Computed values

compound & space group & system & functional & remark & result \\
\hline
InS & Pnnm & at 300 K & r2SCAN meta-GGA & - & frequency below which heat is carried in 100 nm grains (50%) 47 cm-1; frequency below which heat is carried in 100 nm grains (90%) 101 cm-1 \\
MgSe (magnesium selenide) & R-3m & - & r²SCAN+rVV10 & has imaginary modes & most imaginary phonon frequency -15 cm-1; highest phonon frequency 365 cm-1; highest longitudinal phonon frequency at gamma 365 cm-1 \\